Calculated properties

Si-Si bond oxidation by HOCl in water (silicon cluster model Si(SiH<sub>3</sub>)<sub>2</sub>(OH)-SiH<sub>3</sub>), one-step oxidation, [etchant] = 1 M, 3 extra explicit H2O
functional: B3LYP-D4/C-PCM
remark: this method missed its lab check
G(top) − G(bottom) at 25 °C for the two points that set the ωB97M-V barrier: 74.9 kJ mol⁻¹

the gas-phase reaction ZnHMe → ZnH + Me
functional: a collision-limit estimate on PBE0-D3(BJ)
remark: not checked against measurements
upper bound on log10(k∞/s⁻¹) at 200 °C: -15.3
upper bound on log10(k∞/s⁻¹) at 300 °C: -9.6
upper bound on log10(k∞/s⁻¹) at 400 °C: -5.5

the reactant complex of the gas-phase abstraction TaF5 + SiCl3 → TaF4 + SiCl3F, doublet
functional: PBE0-D3(BJ)//ωB97X-D3(BJ)
remark: not checked against measurements; strong spin-orbit coupling is left out
enthalpy relative to the separated reactants at 298 K: -19.3 kJ mol⁻¹

amorphous In-Ga-Zn oxide (In:Ga:Zn = 2:2:1), In atom (bonded to 5 O at 2.04 to 2.43 Å), defect-free, quenched sample 5
functional: LAK on r²SCAN geometries
remark: such values missed their lab check, which had only other elements; a learned potential made the glass; the sign means little, as η is near 1
nuclear quadrupole interaction constant C_Q(¹¹⁵In): 229 MHz

polar orthorhombic (Pca21) ZrO2 with Si on 6.25% of the cation sites and uncompensated vacancies on 3.12% of the O sites, stress-free, one quasi-random Zr30Si2O62 cell, uniform polarization reversal with oxygen crossing the cation planes, through Pbcm
functional: DFT-LDA
remark: not checked against measurements
polarisation switching barrier: 173.6 meV per formula unit
total energy change on polarization reversal with the dopant configuration frozen: 43.5 meV per formula unit
half of the polarisation reversal 2P_s along the c-axis: 74.4 μC/cm²

non-crystalline HfSiO<sub>4</sub>, one H2O molecule, at the bottleneck of one simulation cell, within a ring of 7 Si and 7 O, centered 2.25 Å from the nearest atom of the unperturbed glass, shortest contact H···O 2.01 Å
functional: PBE0-D3(BJ) on r²SCAN+rVV10 geometries
remark: not checked against measurements; a learned potential made the glass; for the intact gas, which may also react with the glass; one of the path's saddles is unconfirmed, so the barrier may be too low; a lower path may be missing
activation energy for permeation, from the gas phase to the top of the easiest path through the glass: 0.09 eV
diffusion activation energy E<sub>D</sub> (maximum along the most favourable pathway through the glass, measured from the most stable site): 1.40 eV

α-cristobalite SiO2(101) with 4.9 single silanols per nm², band of the bend of OH bonded to Hf and Si (mixed with the bend of OH bonded to Si; motion of the slab's own bonds; 2 modes per cell) at the reacting site before the step Hf-O-H* + SiH3(NiPr2) → Hf-O-SiH3* + HNiPr2 (earlier: HfCl4 binds at O-H and loses Cl as HCl, then H2O replaces the grafted group's Cl with OH, releasing HCl (three times)), 1.6 nm² cell
functional: r²SCAN+rVV10
remark: such values missed their lab check in r2SCAN+rVV10
intensity-weighted band centre (harmonic): 1005 cm⁻¹

bond-breaking step that turns adsorbed CH<sub>3</sub>NCH into adsorbed CH<sub>3</sub>NC plus hydrogen adatom on Co/Si-terminated CoSi(100)
functional: rev-vdW-DF2
remark: this method missed its lab check
forward activation barrier from the adsorbed reactant: 0.97 eV

m-HfO<sub>2</sub>, oxygen vacancy, global-minimum configuration found for each charge state
functional: DD-r²SCAN
remark: its two charges lie on unlike sites or axes; not checked against measurements
(+/0) charge transition level above the VBM: 4.57 eV
pressure coefficient of the (+1/0) transition level relative to the valence band maximum: 3 meV/GPa
pressure coefficient of the energy separation from the (+1/0) level up to the CBM: 4 meV/GPa

vulcanite CuTe in Pmmn, r2SCAN structure, axes a < b < c
functional: DFT (r2SCAN)
remark: without dispersion, so weakly bound layers or chains may lie too far apart; the lattice has imaginary phonons at 295 K in one or more functionals
average Fermi velocity: 9.03 ×10⁵ m/s

clean mixed-dimer GaP(001)-(2×4) surface, neutral C atom on P's site, lateral cell area of 2.36 nm²
functional: r²SCAN+rVV10
remark: includes a rearrangement of the surface
mean bond distance from C in the top atomic layer to neighbouring host atoms: 2.00 Å

MoOF<sub>4</sub> adsorbed on H-precovered Mo(110) with 10.7 H atoms per nm², lateral cell area: 1.12 nm²
functional: r²SCAN+rVV10//rev-vdW-DF2
remark: the same calculation in rev-vdW-DF2 missed its lab check on clean surfaces; it may split as it lands
E<sub>ads</sub> − E<sub>ads</sub>(clean surface), positive if weaker: 0.71 eV

Si(100)-(2×1) with H-Si-Si-H surface dimers (one H per dimer atom), pyridine adsorbed, at a gas pressure of 10 Pa, in a 1.18 nm² simulation cell
functional: transition-state theory on optB88-vdW//r²SCAN+rVV10
remark: not checked against measurements
log10(θ) at adsorption-desorption equilibrium for the intact molecule, 250 °C, reactions ignored: -8.9

reaction NClBr<sub>2</sub>(g) + e⁻ → NClBr⁺(g) + Br(g) + 2e⁻
functional: B2GP-PLYP-D3(BJ)//ωB97X-D3(BJ)
remark: not checked against measurements
0 K thermochemical threshold energy: 10.82 eV

InGaZnO4 in P2/m, N on O's site next to a vacancy of O, with its cations ordered, on the O site with 2 Ga + 2 Zn neighbours at a mean 2.03 Å and the O site with 3 In + 1 Zn neighbours at a mean 2.12 Å, net spin 1 μB at charge +2 and 0 μB at charge +1, in a metastable form at charge +1
functional: DD-r²SCAN
remark: the pair isn't bound at some charges
mass-weighted displacement ΔQ between charge states +2 and +1: 4.39 amu^½ Å
ΔR<sub>max</sub> between charge states +2 and +1: 0.27 Å

Se at the Σ9 (221)[1-10] symmetric tilt grain boundary in fcc Cu, one solute atom per 0.77 nm²
functional: DFT (PBEsol)
remark: only its sign in r2SCAN was checked against measurements
Rice-Wang ΔW<sub>sep</sub> per solute, most favorable free-surface site on either side of the fracture (< 0 embrittling): -1.87 eV

polar orthorhombic (Pca21) ZrO2 with Ba on 3.12% of the cation sites and compensating vacancies on 1.56% of the O sites, stress-free, one quasi-random Zr31BaO63 cell
functional: r²SCAN+rVV10
volume per cation site: 34.22 Å3
mean polar displacement of the anions from their fluorite sites: 0.291 Å

product complex of the gas-phase reaction Hf(MeCp)2(CH3)2 + HOSiH2OSiH2OH → Hf(OSiH2OSiH2OH)(MeCp)(CH3)2 + MeCpH, singlet; second reactant: a molecular model of a pair of neighbouring silanols; surface modeled: silica; MeCpH: 1-methylcyclopentadiene
functional: PBE0-D3(BJ)//ωB97X-D3(BJ)
remark: not checked against measurements
enthalpy relative to the separated reactants at 298 K: -53.7 kJ mol⁻¹

an O dangling bond (backed by two Hf) near the interface of amorphous HfO2 on monolayer WS2, 1.2 Å into the amorphous HfO2 from interface 1
functional: HSE06+D3(BJ)
remark: one site in one model; a metastable level; the glass itself may hold the carrier; this method missed its lab check; includes rebonding
mass-weighted displacement ΔQ between charge states +1 and 0: 11.2 amu^½ Å

gas-phase reaction e + SnBr → Sn⁺ + Br + 2e
functional: CCSD(T)//ωB97X-D3(BJ)
remark: not checked against measurements
0 K thermochemical threshold energy: 10.41 eV

wurtzite Al<sub>0.67</sub>Sc<sub>0.33</sub>N with 33.3% Ga on the cation sublattice, fully relaxed, single Sc<sub>16</sub>Al<sub>16</sub>Ga<sub>16</sub>N<sub>48</sub> SQS
functional: r²SCAN+rVV10
remark: this method missed its lab check
electromechanical coupling coefficient k_t²: 14.6 %

the aqueous cleavage of the Si-Si bond of Si(OH)3-SiH2OH (a cluster model of silicon) by water, 3 further explicit waters, in pure water, associative path
functional: LC-ωPBE-D3(BJ)/SMD//B3LYP-D4
remark: this method missed its lab check; the change with temperature is unreliable
log₁₀(k<sub>TST</sub>/s⁻¹) per bond (pure H₂O, 80 °C): -6.8
log₁₀(k<sub>TST</sub>/s⁻¹) per bond (pure H₂O, 160 °C): -5.0

gas-phase dissociative ionization e⁻ + P(OMe) → P + OCH3⁺ (rearranged) + 2 e⁻
functional: CCSD(T)//ωB97X-D3(BJ)
remark: not checked against measurements
0 K thermochemical threshold energy: 10.34 eV

wet-etch step in which HF in water breaks the In-N bond of the InN cluster model In(OH)F(H<sub>2</sub>O)-NHIn(OH)<sub>2</sub>(H<sub>2</sub>O), 3 additional explicit water molecules, 1 M etchant, pathway in which the metal first binds the incoming group
functional: PBE0-D3(BJ)/SMD//B3LYP-D4
remark: this method missed its lab check; the change with temperature is unreliable; the metal has fewer neighbors than in many solids, so may react far more easily than its film; the metal may hold too few waters; ωB97M-V's barriers on metals are below measured ones; forms with a further bridge, which can be much lower, were left out
log10(k<sub>Eyring</sub>/s⁻¹) per bond at 80 °C with 1 mol/L etchant: 4.1

aqueous reaction with reactants HF and Zr(OH)<sub>3</sub>(OZrF<sub>3</sub>) and products ZrF<sub>4</sub> and Zr(OH)<sub>4</sub>, purely implicit solvation in pure water, undissociated molecules at 1 M
functional: DLPNO-CCSD(T)/CBS//B3LYP-D4 plus ωB97M-V/SMD solvation
remark: checked against only a few measurements; the continuum hydrates HF too weakly
ΔG at 25 °C: -24.2 kJ mol⁻¹

hydroxylated α-Al<sub>2</sub>O<sub>3</sub>(0001) with 15.3 bridging OH/nm², reaction O-H* + B2H6 → O-B2H5* + H2 (first ligand exchange), lateral cell area of 1.37 nm²
functional: RPBE//r²SCAN+rVV10
remark: not checked against measurements
reactant adsorption energy (negative if bound): 0.11 eV
reaction energy at the most stable site found, from separated reactants to separated products: -0.33 eV

combined attack of HF and H<sub>3</sub>O⁺ on a Si(NH<sub>2</sub>)<sub>3</sub>-N(CH<sub>3</sub>)SiH<sub>3</sub> cluster representing SiCN with Si–N bond rupture in aqueous medium, 1 M pre-complexed etchant, +3 explicit H2O, associative route
functional: PBE0-D3(BJ)/SMD//B3LYP-D4
remark: this method missed its lab check
Gibbs free energy of the reactant complex relative to the separated reactants at 25 °C: -48.6 kJ mol⁻¹
Gibbs free energy change at 25 °C from the separated reactants to transition state 1 (Si-F bond-forming step): -20.9 kJ mol⁻¹
Gibbs energy change from the separated reactants to the first intermediate (adduct) at 25 °C: -102.0 kJ mol⁻¹
Gibbs energy at 25 °C of the second transition state, where the silicon–oxygen bond forms, referenced to infinitely separated reactants: -66.9 kJ mol⁻¹
Gibbs energy ΔG of the 2nd intermediate (addition complex) relative to the infinitely separated reactants at 25 °C: -80.8 kJ mol⁻¹
G(TS3, 2 H transfers) − ΣG(isolated reactants) at 25 °C: -74.3 kJ mol⁻¹

NH* on Ni-terminated δ-Ni<sub>2</sub>Si(100) (b < a < c), lateral cell area: 1.05 nm²
functional: optB88-vdW//rev-vdW-DF2
remark: not checked against measurements; the surface itself rearranges; lies above a mixture of thinner and denser layers in rev-vdW-DF2
adsorbate formation energy averaged over the layer, 9.6 nm⁻², with chemical potentials set by NH<sub>3</sub>(g) and H<sub>2</sub>(g): 0.32 eV

gas-phase dissociative ionization e⁻ + Mo(NtBu)(NMe2)2 → Mo(NMe2)2 + NtBu⁺ (rearranged) + 2 e⁻
functional: r²SCAN-D4//ωB97X-D3(BJ)
remark: not checked against measurements; a ground state's spin is unsure
0 K thermochemical threshold energy: 10.34 eV

single gas-phase pair of neutral Ti and Rh atoms, lowest-lying state found, measured from the free-atom dissociation limit
functional: scalar-relativistic MP2
remark: not checked against measurements; less sure, as one determinant describes the pair poorly
potential energy of interaction with the atoms 1.8 Å apart: -4.644 eV

wurtzite GaN in P63mc, P on N's site, charge 0
functional: DFT (r2SCAN)
remark: such values missed their lab check
initial-state contribution to the N 1s XPS binding-energy shift from the pristine crystal, averaged over 10 atoms 3.3 Å from the defect centre: -0.02 eV

bare W(110), C atom (in C10H9ClHf; bonded to H, 2 C and Hf; one of 7 alike) of reacted HfCp2Cl2 (split into C10H9ClHf (on W), H (on W) and Cl (on W)), coverage 0.88 per nm²
functional: r²SCAN+rVV10
remark: other products may be lower
d(C–H): 1.08 Å
minimum bond distance r<sub>min</sub>(C–C): 1.41 Å
length of the longest carbon–carbon bond: 1.42 Å
d(C–Hf): 2.55 Å
height along the surface normal, measured from the adsorbate-free slab's topmost heavy atom: 4.5 Å